Ca₃N₂ [C2/m] / GW (G0W0@r²SCAN) / calculated smallest direct gap 2.205 eV; vs measured: Ca3N2 (α, anti-bixbyite, Ia-3): band gap = 1.55 eV